Calculated properties

PBEsol predicts that Ti2TaMo3 (#156) has a DOS within ~0.2 eV of EF of 1.134 states/eV per atom, a G_Hill of 60.75 GPa, a VRH-averaged elastic modulus E of 165.9 GPa, a C11 of 278.1 GPa, a C12 of 176.2 GPa and a C13 of 168.6 GPa.

HSE06 predicts that Cu2O (#224) (+3% uniaxial strain along [110]) has a calculated minimum direct band gap of 2.040 eV. Experimentally, unstrained Cu2O (Pn-3m) has a band gap of 2.1 eV (298 K).